Simulation summary

Compound; Space group; System; Method; Remark; Result
monoclinic HfO2; P21/c; Mg on Hf's site next to a vacancy of O, on the O site with 3 Hf neighbours at a mean 2.08 Å, net spin 1 μB at charge -1 and 0 μB at charge -2, in a metastable form at charge -2; DFT-HSE06; such barriers missed their lab check, and real ones can be far lower; "Eb,n (classical, CC diagram, q = -1 before capture) 0.03 eV; Marcus barrier for electron capture in charge state -1 0.03 eV"
cubic Y2O3; Ia-3; complex of oxygen-site nitrogen and yttrium-site calcium, charge -1, spin 1/2, on the Y site with 6 O at a mean 2.28 Å, about C1 symmetry; PBEsol on HSE06 geometries; -; "combined contribution of all calcium atoms to the net spin magnetisation 0.03 electrons; combined contribution of all nitrogen atoms to the net spin magnetisation 0.81 electrons; combined contribution of all oxygen atoms to the net spin magnetisation 0.16 electrons; combined contribution of all yttrium atoms to the net spin magnetisation 0.00 electrons"
polar orthorhombic (Pca21) HfO2 with Nd on 6.25% of the cation sites and compensating vacancies on 1.56% of the O sites; -; (111) film at +2% biaxial strain, one quasi-random Hf30Nd2O63 cell, uniform polarization reversal with the polar and spacer layers swapping roles; DFT-PBEsol; "the same calculation in r2SCAN+rVV10 missed its lab check; another path to the same state is lower; real films switch at far lower fields"; "intrinsic coercive field from the maximum slope of the switching path, forward 11.8 MV/cm; homogeneous-switching coercive field from the path's steepest slope, backward 11.9 MV/cm"
ordered GeSe0.75S0.25; P-1; germanium-site gallium, an ordered alloy, on the 2i site with 1 S + 2 Se neighbours at a mean 2.53 Å; DFT-HSE06; -; "dNN(Ga–S) at q = +1 2.22 Å; Δr(Ga) from the lattice site, q = +1 0.88 Å; dNN(Ga–S) at q = 0 2.40 Å; Δr(Ga) from the lattice site, q = 0 0.12 Å; dNN(Ga–S) at q = -1 2.60 Å; Δr(Ga) from the lattice site, q = -1 0.21 Å"
N atom on the mixed Al/Co-terminated CoAl(110) surface bearing 6.6 Al(CH3)/nm²; -; 0.91 nm² cell; RPBE//rev-vdW-DF2; the same calculation in rev-vdW-DF2 missed its lab check on clean surfaces; "energy of formation from NH3(g) and H2(g) 1.54 eV; ΔE_ads relative to the clean surface (positive = weaker adsorption) 0.92 eV"
monoclinic Ga2O3; -; complex of a vacancy on the oxygen sublattice and gallium-site titanium, on the Ga site with 6 O neighbours at a mean 2.00 Å and the O site with 3 Ga neighbours at a mean 1.87 Å, net spin 0 μB at charge +1 and 1 μB at charge 0; DD-r2SCAN; "the pair isn't bound at some charges; such values missed their lab check"; "Eem for electron capture at q = +1 (vertical, if radiative) 0.51 eV; optical ionization energy (vertical) for electron detrapping from charge 0 2.88 eV"
Mo3Si; Pm-3n; molybdenum-site indium, rich limits set by the pure elements or spontaneous vacancies, ignoring other compounds; RPBE on r2SCAN geometries; not checked against measurements; "In impurity formation energy in the Mo-rich limit, referenced to bulk In 3.32 eV; In impurity formation energy in the Si-rich limit, referenced to bulk In 2.91 eV"
adsorbate-free Al (111) facet; -; "surface Al atom (bonded to 9 Al, and to F of the adsorbate; 0.2 Å above the adsorbate-free surface's top heavy atom) beside intact adsorbed WF6, coverage 0.91 per nm²"; RPBE ΔSCF on r2SCAN+rVV10 geometries; "its lab check passed, but had no case like this; partly dissociated, with a bond stretched by over 18%; at best metastable, as a reacted form is lower"; "Al 2p3/2 BE (vs. EF, one-point calibration to experiment) 73.19 eV; aluminum 2p3/2 core-electron binding energy shift (ΔCEBE) from the same level in the substrate 0.54 eV"
zinc-blende CdTe; -; silver in an interstitial position; r2SCAN+rVV10 with HSE06 band edges; a lower state may be missing; "upper limit of the stable charge-state range 1 e; lowest value of q among the stable charge states 0.00 e"
the reactant complex of the gas-phase protolysis Zr(CH3O)2Cl2 + CH3OH → Zr(CH3O)3Cl + HCl; -; singlet; r2SCAN-D4//ωB97X-D3(BJ); not checked against measurements; enthalpy change from the free reactants at 298 K -67.2 kJ/mol
the gas-phase dissociative ionization e⁻ + VH(NHMe)3 → VH(NHMe)2⁺ + NHMe + 2 e⁻; -; -; B2GP-PLYP-D3(BJ)//ωB97X-D3(BJ); "not checked against measurements; spin-contaminated"; thermodynamic threshold (T = 0 K) 10.16 eV
a shorted capacitor of polar (Pca21) HfO2 (111) between Ru(0001) electrodes; -; 6 cation planes thick, hcp Ru strained to fit the film, abrupt single-domain model, polarization counted from cubic fluorite, with 1/2 N added for each outermost cation at its top interface, at the top electrode; PBEsol with a finer k-mesh on r2SCAN+rVV10 geometries; "the same calculation in r2SCAN+rVV10 missed its lab check; includes any change in the interface's bonding"; change in electron Schottky barrier height on polarization reversal (P away from minus toward the electrode) -0.05 eV
Al(C2H5)Cl2 adspecies on the Al termination of NiAl(100); -; -; detailed balance with unit sticking on rev-vdW-DF2; this method missed its lab check on binding energies; "log10(kd/s⁻¹) for desorption at 200 °C -9.6; log10(kd/s⁻¹) for desorption at 300 °C -4.9; log10(kd/s⁻¹) for desorption at 400 °C -1.6"
corundum (Al2O3); -; aluminum-site platinum, charge -1, spin 1, about C3 symmetry, nucleus: Pt with 6 O at 2.09 to 2.22 Å, part of the defect and with the most spin; DFT-HSE06; "transition-metal guests' couplings missed their lab check; much of the isotropic part may be the PAW potential's error; the orbital term is left out, and may be large"; "¹⁹⁵Pt hyperfine A-tensor eigenvalue closest to zero -1402 MHz; intermediate-magnitude principal value of the ¹⁹⁵Pt hyperfine tensor -1402 MHz; ¹⁹⁵Pt hyperfine A-tensor eigenvalue of greatest magnitude -1477 MHz; core-polarization contribution to the isotropic ¹⁹⁵Pt hyperfine coupling -1417 MHz"
bare CoSi2(111), ending in a Si-Co-Si trilayer; -; ordered monolayer of the phosphonic acid C12H27O3P (R-PO(OH)2 → RPO3H* + ½ H2, R = dodecyl), 4.1 molecules per nm², 2 per cell; r2SCAN+rVV10 on rev-vdW-DF2 geometries; "this kind of calculation missed its lab check; such changes were mostly too negative; a proton has passed between the heads, so the equation gives their average form; includes a rearrangement of the surface"; work-function modification Δϕ due to the coating -3.31 eV
P21/c monoclinic phase of ZrO2 with Ho dopants at 12.5% of cation sites and charge-neutralizing O vacancies at 3.12% of sites; -; stress-free, one quasi-random Zr28Ho4O62 cell; r2SCAN+rVV10; -; "ρ 6.116 g/cm3; effective polar optical phonon frequency 337 cm^-1"
bond cleavage in CH3CH2I* to yield C2H5* and I* on Ru(0001) with an acetylacetonate adlayer of 2.5 ligands nm⁻²; -; 1.59 nm² cell, acac: acetylacetonate; harmonic transition-state theory on r2SCAN+rVV10//rev-vdW-DF2; the same calculation in rev-vdW-DF2 missed its lab check on clean surfaces' barriers; "log10 k_fwd (s⁻¹) at 200 °C 11.0; log10 k_fwd (s⁻¹) at 300 °C 11.4; log10 k_fwd (s⁻¹) at 400 °C 11.6; log10(k_rev/s⁻¹) at 300 °C, per site at unit coverages 4.0"
α-cristobalite SiO2(101) with 4.9 single silanols per nm²; -; "reaction O-GaEt2* + N2O → O-GaEt(OEt)* + N2 (oxidant's insertion; following O-H* + GaEt3 → O-GaEt2* + C2H6; the grafted Ga is bonded to one O and one OH of the surface), 1.63 nm² cell"; transition-state theory on RPBE//r2SCAN+rVV10; not checked against measurements; "base-10 logarithm of the forward reaction rate (s⁻¹ per vacant site) for the gaseous reactant at 1 Torr and 100 °C -21.3; base-10 logarithm of the forward reaction rate (s⁻¹ per vacant site) for the gaseous reactant at 1 Torr and 200 °C -16.1; base-10 logarithm of the forward reaction rate (s⁻¹ per vacant site) for the gaseous reactant at 1 Torr and 300 °C -12.6; base-10 logarithm of the forward reaction rate (s⁻¹ per vacant site) for the gaseous reactant at 1 Torr and 400 °C -10.2"
a 3-atom Mn cluster on bare TaC(100); -; unreacted with the surface; DFT-PBEsol; "the same calculation in r2SCAN+rVV10 missed its lab check; its magnetic state differs between methods"; heaped or upright form energy, taken relative to the flat-lying form 0.85 eV
SiC; P63mc; Si-site P at an a-type TED, 4H polytype, Burgers vector 1/3⟨11-20⟩, line along [0001], glide plane (1-100), lowest core structure found, one defect per 10.1 Å of line; DFT-r2SCAN; "this method missed its lab check in Si; may not be converged with the cell's size; a better reconstructed core would probably bind less"; "dislocation binding energy for a Fermi level 0.69 eV above the valence band maximum, positive if attractive 1.08 eV; dislocation binding energy for a Fermi level 1.38 eV above the valence band maximum, positive if attractive 1.60 eV"
bare cubic TaN(100), distorted; -; "F atom (bonded to Ta of the surface; one of 4 alike) of reacted SF4 (split into S (on Ta) and 4 × F (on Ta)), coverage 0.65 per nm²"; r2SCAN ΔSCF on r2SCAN+rVV10 geometries; "not checked against measurements; the thin slab distorts; the surface is metastable, as it has a lower form; the slab is probably too thin, so it may be 0.4 eV off; other products may be lower"; "ΔEB(F 1s) + Φ(adsorbate-free surface), relative to the average over 4 F bonded to S in gaseous SF4 -6.48 eV; initial-state part of the F 1s shift (relative to F bonded to S in gaseous SF4, a mean over 4 such atoms, after adding the adsorbate-free surface's work function) -3.29 eV; final-state (screening) part of the F 1s shift (relative to F bonded to S in gaseous SF4, a mean over 4 such atoms, after adding the adsorbate-free surface's work function) -3.19 eV"
amorphous In-Ga oxide (In:Ga = 1:5); -; Ga atom (bonded to 4 O at 1.81 to 1.89 Å) (the higher in coupling of 2 such), defect-free, quenched sample 3; HSE06 on r2SCAN geometries; "such values missed their lab check; a learned potential made the glass"; C_Q (e²qQ/h) of ⁷¹Ga -18.1 MHz
gas-phase ligand exchange Cu(P(CH3)3)(acac) + BH3 → CuH(P(CH3)3) + BH2OC(CH3)(CHC(CH3)(O)); -; acac: acetylacetonate; r2SCAN-D4//ωB97X-D3(BJ); not checked against measurements; singlet TS enthalpy relative to isolated reactants (T = 298 K) 18.5 kJ/mol
rock-salt MgO; -; complex of a vacancy on the magnesium sublattice and magnesium-site boron, charge -1, Cs symmetry, local vibrational mode: the 3rd highest of 4, mainly a stretch of O-B; HSE06 at r2SCAN's lattice; its lab check passed, but had no case like this; harmonic vibrational frequency 850 cm^-1
Ca-substituted InAs (F-43m, 1.56% Ca occupancy on the In site, 2.8×10²⁰ cm⁻³); -; periodic array of neutral dopants, at the undoped r2SCAN+rVV10 lattice, no spin-orbit coupling; TASK on r2SCAN geometries; the same calculation in HSE06 missed its lab check; "optical band gap widening of the undoped host with the same number of holes in the rigid-band model 0.245 eV; optical effective mass of the undoped host at the same hole concentration in the rigid-band approximation 0.451 m_0; bare plasma frequency ωp of the pristine host under rigid-band p-type doping to the same carrier density 0.922 eV"
amorphous In-Ga-Zn oxide (In:Ga:Zn = 1:2:1); -; "Ga atom (bonded to 4 O; 3.23 Å from the defect) at an O vacancy (charge +2; the missing O was bonded to 1 In and 2 Ga; nearest metals Ga at 2.0 Å, In at 2.4 Å, Ga at 3.0 Å, Ga at 3.1 Å and Ga at 3.2 Å)"; LAK on r2SCAN geometries; "such values missed their lab check; a learned potential made the glass"; C_Q (e²qQ/h) of ⁷¹Ga 13.2 MHz
single tin adatom at an A-type step, with its square microfacet, on Pd(111); -; -; transition-state theory on r2SCAN+rVV10 with PBEsol's prefactor; "this method missed its lab check on barriers; the slab's magnetism may be an artefact"; "per-path rate constant for hopping along the foot of the step at 25 °C 820000 s⁻¹; per-path rate constant for hopping along the foot of the step at 100 °C 1.7e+07 s⁻¹; per-path rate constant for hopping along the foot of the step at 250 °C 5.3e+08 s⁻¹; per-path rate constant for hopping along the foot of the step at 400 °C 3.6e+09 s⁻¹"
β-Si3N4(0001) with 6.0 F and 6.0 NH per nm²; -; "etch step (*N)SiF3 + H(g) → *N• + SiHF3(g) (H• breaking the last Si-N back bond, from the Si side; once the site has reacted with 2 HF), 1.50 nm² cell"; RPBE//r2SCAN+rVV10; not checked against measurements; "adsorption energy E_ads before reaction (negative = exothermic) 0.08 eV; net energy change from isolated reactants to isolated products -0.26 eV; E(adsorbed products) − E(separated reactants) -0.20 eV; desorption energy of the gas-phase product -0.06 eV"
the reaction SiH2I2* → SiH2I* + I* on Si-terminated TaSi2(10-12) precovered with 11.8 Si per nm²; -; 1.53 nm² cell; rev-vdW-DF2; this method missed its lab check on clean surfaces' barriers; "forward barrier Ea,fwd, referenced to the adsorbed reactant 0.32 eV; Ea of the reverse step, with the products adsorbed apart as the reference 1.52 eV; transition-state energy relative to the gas-phase reactant -0.38 eV"
H2* → 2 H* on the (112) facet of tetragonal WSi2, Si-terminated and precovered with 12.1 O per nm²; -; 1.24 nm² cell; harmonic transition-state theory on rev-vdW-DF2; "this method missed its lab check on clean surfaces' barriers; the barrier may be too high, as the path starts above the reactants' lowest state; the surface itself rearranges; the layer rearranges into a higher form than its reference, and a lower one may exist; may include a further rebuilding of the surface"; decadic logarithm of the reactive sticking coefficient at 300 °C in the absence of blocking by the layer -9.3
tetragonal BaTiO3(001) thin film (space group P4mm) with platinum (001) top and bottom electrodes shorted together; -; 17 cation planes thick, ending in TiO2, fcc Pt strained to fit the film, abrupt single-domain model, with Nb in place of all the outermost cations at its top interface, polarized toward the top interface, reached by spontaneous reversal from the opposite polarity; RPBE on r2SCAN+rVV10 geometries; not checked against measurements; out-of-plane electric field in the film (negative when opposite to the polarization) 0.6 MV/cm
diamond cubic Si; Fd-3m; substitutional strontium, charge +1, 1 unpaired electron, Sr relaxed off the site, no free-carrier scattering, 1e20 defects/cm³; HSE06 (partly with r2SCAN force constants) + T-matrix and Boltzmann transport; "the same calculation in r2SCAN missed its lab check on dopants that give free carriers; leaves out scattering by the defect's spin or reorientation; rough, as its spin state depends on the k-points; rough, as an atom is too loosely held to be harmonic"; "LTC at 300 K with the defect modelled solely by its mass difference ΔM 97.1 W m⁻¹ K⁻¹; LTC at 300 K with the defect modelled solely by changes in interatomic force constants 59.6 W m⁻¹ K⁻¹"